Calculated properties

InGaZnO4 in a low-density amorphous state at 5.53 g/cm³, O atom (bonded to 2 In and 1 Ga at 1.85 to 2.35 Å), defect-free, quenched sample 5 by HSE06 on r²SCAN geometries (remark: such values missed their lab check; a learned potential made the glass) -> quadrupole coupling C_Q of ¹⁷O 6.29 MHz
Si(100)-(2×1), with one F on each dimer atom, etch step F2(g) → F (on a further Si and a further Si) + F (on a further Si), with the surface's Si-Si parted (the first reaction of F2 near the Sn-Si back bond of (*Si)SnF3; once the site has reacted with 2 F2; Sn in place of the reacting Si atom), 1.18 nm² cell by HSE06-D3(BJ)//r²SCAN+rVV10 (remark: its k-points omit Γ, so the gap may be too wide) -> computed gap of the thin slab with its surface states (before the step) 2.09 eV, highest occupied level of the slab (before the step, relative to vacuum) -7.55 eV, lowest unoccupied level of the slab (before the step, relative to vacuum) -5.46 eV, computed gap of the thin slab with its surface states (with the products adsorbed) 1.47 eV
silanol-terminated SiO2 (α-cristobalite, (101) face) with 4.9 single ≡Si–OH sites per nm², C atom (in C6H20HfLaN3O2; bonded to 3 H and N; one of 5 alike) of the adsorbed product of the step La-O-H* + Hf(NMe2)4 → La-O-Hf(NMe2)3* + HNMe2 (earlier: LaCp3 binds at O-H and loses Cp as CpH, then H2O replaces the grafted group's Cp with OH, releasing CpH (twice)), coverage 0.61 per nm² by r²SCAN ΔSCF on r²SCAN+rVV10 geometries (remark: not checked against measurements; the product may have lower forms) -> core-level C 1s binding-energy shift (relative to C bonded to 3 H and N in gaseous Hf(NMe2)4) 0.13 eV, initial-state part of the C 1s shift (relative to C bonded to 3 H and N in gaseous Hf(NMe2)4) 0.65 eV, final-state (screening) part of the C 1s shift (relative to C bonded to 3 H and N in gaseous Hf(NMe2)4) -0.52 eV
dissociative attachment (e + SnI → Sn⁻ + I, gas phase) by PBE0-D3(BJ)//ωB97X-D3(BJ) (remark: not checked against measurements) -> thermochemical threshold energy at 0 K 1.58 eV
vacuum-separated HfO2 (001) slab containing 4 cation layers and constructed from the monoclinic structure (space group P21/c), with 2 H2O taken up on each face per 26 Å² cell by r²SCAN+rVV10 (remark: not checked against measurements; sensitive to the arrangement of H; the k-mesh can miss a band edge) -> electron affinity (from the bulk band edge, mean of both faces) 1.73 eV
reaction Pt(cyclo[CCHCHCHCH])(CH3)3* → Pt(CH3)3* + cyclo[CCHCHCHCH]* on Si-terminated PtSi(011) (axes b < a < c) by harmonic transition-state theory on r²SCAN+rVV10//rev-vdW-DF2 (remark: the same calculation in rev-vdW-DF2 missed its lab check on barriers) -> log10 of the forward rate constant in s⁻¹ (200 °C) 4.3, log10 of the forward rate constant in s⁻¹ (300 °C) 6.0, log10 of the forward rate constant in s⁻¹ (400 °C) 7.1, log10 of the backward rate constant in s⁻¹ (300 °C, per site at unit coverages) -0.4
a free-standing (110) film of 4 cation layers cut from rutile (P42/mnm) SnO2, 2×1 cell, with 2 HCl taken up on each face per 43 Å² cell by LDA on r²SCAN+rVV10 geometries (remark: not checked against measurements; sensitive to the arrangement of H) -> magnitude of the difference between its faces' vacuum levels 0.00 eV
wurtzite aluminum nitride (space group P63mc, no. 186) by rev-vdW-DF2 -> shortest Al-Al distance 3.084 Å, shortest Al-N distance 1.897 Å, shortest N-N distance 3.084 Å
cubic indium phosphide (space group F-43m, no. 216), scandium incorporated on the indium sublattice (Sc_In), neutral, 1e20 defects/cm³ by HSE06 (partly with r²SCAN force constants) + T-matrix and Boltzmann transport (remark: the same calculation in r2SCAN missed its lab check) -> lattice thermal conductivity at 300 K (free paths limited by boundaries to 20 nm) 4.05 W/(m K), lattice thermal conductivity at 300 K (free paths limited by boundaries to 100 nm) 9.12 W/(m K), lattice thermal conductivity at 300 K (free paths limited by boundaries to 1000 nm) 18.2 W/(m K)
H2O adsorbed on Ru(10-15) by rev-vdW-DF2 -> zero-point energy change on adsorption 0.07 eV, net Bader charge on the adsorbate 0.02 e, work function change on adsorption (one adsorbate per 1.35 nm²) -0.11 eV, highest harmonic wavenumber of the adsorbate 3504 cm-1
the reaction cyclo[CH(SiCl3)CHCHCHCH]* → cyclo[CH(SiCl2)CHCHCHCH]* + Cl* on Si-terminated hexagonal MoSi2(10-11) by harmonic transition-state theory on optB88-vdW//rev-vdW-DF2 (remark: the same calculation in rev-vdW-DF2 missed its lab check on barriers; the barrier may be too low, as DFT didn't follow the whole path) -> log10 of the forward rate constant in s⁻¹ (200 °C) -2.1, log10 of the forward rate constant in s⁻¹ (300 °C) 0.5, log10 of the forward rate constant in s⁻¹ (400 °C) 2.4, log10 of the backward rate constant in s⁻¹ (300 °C, per site at unit coverages) -6.9, log10 of the reaction probability per collision from the gas (300 °C) -6.0
CH2CHCCH* → CH2CHCC* + H* on Mo(110) by rev-vdW-DF2 (remark: this method missed its lab check) -> activation barrier from the adsorbed reactant 1.12 eV, energy of the transition state relative to the gas-phase reactant -3.78 eV
near-interface hydrogen interstitial in SiO2/Si(001) model 2, 1.9 Å into the Si from interface 2, bonded to 2 Si at charge +1, bonded to 1 Si at charge -1 by DFT (r2SCAN) (remark: one site in one model; the same calculation in HSE06 missed its lab check) -> transition level above valence band of Si (+1/0) 0.32 eV, transition level above valence band of Si (0/-1) 0.58 eV
reaction Ru(EtCp)2(g) + SiCl4(g) + H2(g) → RuSi(s) + 2 cyclo[C(CHCH3)CHCHCHCH](g) + 4 HCl(g) by ωB97M(2) with measured sublimation enthalpies and rev-vdW-DF2's formation energy of the solid (remark: the same calculation in ωB97M-V missed its lab check) -> reaction enthalpy at 298 K 5.00 eV
gaseous CHF2Br, name: bromodifluoromethane by CCSD(T)//ωB97X-D3(BJ) (remark: not checked against measurements) -> adiabatic electron affinity (the anion is in loosely held pieces) 0.83 eV
a-SiC:H with 42 at.% H (modeled as Si40C44H60), reaction Si-Si + NH3 → Si-NH2 + H-Si of one molecule with one Si-Si bond, at one 2.33 Å bond picked as typical, with the attacked Si bonded to 1 H, 1 C and 2 Si, and the leaving Si to 3 C and 1 Si at angles of 99°, 103° and 114° to the bond, in the product by r²SCAN+rVV10 (remark: the glass is a bond-switching model; other bonds change too) -> Bader charge of the attacked Si 2.10 e, Bader charge of the leaving Si 2.71 e, Bader charge of the molecule's N -1.57 e, Bader charge of the transferred H -0.76 e
amorphous In-Ga mixed oxide with a molar In-to-Ga ratio of 1:1, O atom (bonded to 3 In and 1 Ga; 3.89 Å from the defect) at an O vacancy holding one H (charge +1; as H on metal; the missing O was bonded to 1 In and 3 Ga; nearest metals Ga at 1.8 Å, In at 2.0 Å, Ga at 2.5 Å, Ga at 2.7 Å and Ga at 3.0 Å) by LAK on r²SCAN geometries (remark: such values missed their lab check; a learned potential made the glass) -> quadrupole coupling C_Q of ¹⁷O 2.92 MHz
acetylacetone (enol) adsorbed on β-Si3N4(0001) with 6.0 OH and 6.0 NH per nm², coverage 0.67 per nm², intact by HSE06-D3//r²SCAN+rVV10 (remark: not checked against measurements; the surface is metastable, as it has a lower form) -> adsorption energy (negative if bound) -0.79 eV
Pca2₁ Hf0.5Zr0.5O2 with 3.12% Ca on cation sites, compensated by vacancies on 1.56% of O sites, (111) film at -2% biaxial strain, one quasi-random Zr16Hf15CaO63 cell by r²SCAN+rVV10 -> mean Bader charge of Ca 1.58 e, mean Bader charge of Hf 2.72 e, mean Bader charge of Zr 2.68 e, mean Bader charge of O -1.35 e
vacuum-separated Hf0.5Zr0.5O2 (110) slab containing 8 cation layers and constructed from the monoclinic structure (space group P21/c), Hf and Zr in alternate planes, with 5 H2O taken up on each face per 38 Å² cell by PBEsol on r²SCAN+rVV10 geometries (remark: the same calculation in r2SCAN+rVV10 missed its lab check) -> surface energy (mean of both faces, relative to the crystal and free H2O at 0 K) -0.95 J/m², energy change from the bare film (per H2O taken up, negative if favorable) -1.144 eV
O-site F dopant in amorphous InGaZnO (In/Ga/Zn = 3/1/1), at an O site originally bonded to Ga at 1.83 Å, In at 2.07 Å, In at 2.20 Å by DFT (r2SCAN) (remark: a learned potential made the glass; not checked against measurements; one site in one model) -> reaction energy of filling the O vacancy (negative if favourable) (from ½F2, charge 0 when empty and +1 when filled, Fermi level at the conduction band minimum) -4.45 eV, reaction energy of filling the O vacancy (negative if favourable) (from ½F2, charge +2 when empty and +1 when filled, Fermi level at the conduction band minimum) -4.19 eV
reaction Cu(hfac)2* + O* → Cu(CF3C(O)CC(CF3)O)(hfac)* + OH* on Cu(111), hfac: hexafluoroacetylacetonate by harmonic transition-state theory on RPBE//rev-vdW-DF2 -> log10 of the forward rate constant in s⁻¹ (200 °C, per site at unit coverages) -0.1, log10 of the forward rate constant in s⁻¹ (300 °C, per site at unit coverages) 2.2, log10 of the forward rate constant in s⁻¹ (400 °C, per site at unit coverages) 3.8, log10 of the backward rate constant in s⁻¹ (300 °C, per site at unit coverages) 5.3
thermal ALD of CuAl2 on Al-terminated θ-CuAl2(001) from [CuI]3, then Al(N(CH3)2)3, then H2, doses: 10 Pa for 2 s then 100 Pa for 10 s then 100 Pa for 10 s, with 5 s purges by a mean-field microkinetic model on r²SCAN+rVV10//rev-vdW-DF2 (worse than guessing on published processes) (remark: this model missed its lab check; growth from the precursor alone may be false; saturation is unsure, as dense layers rebuild the surface; unlimited, CVD-like growth from an endless supply of gas, off the film's composition, with solid C favoured) -> net Al growth per cycle (400 °C) 37 atoms/nm², net Cu growth per cycle (400 °C) 36 atoms/nm²
free-standing ZrO2 slab (parent phase: tetragonal P42/nmc, orientation: (101), cation layers: 5), indexed on a 3.6 × 3.6 × 5.2 Å cell, with 4 × (O replaced by NH) on each face per 45 Å² cell by r²SCAN+rVV10 (remark: not checked against measurements; sensitive to the arrangement of H; the k-mesh can miss a band edge) -> electron affinity (from the bulk band edge, mean of both faces) 1.38 eV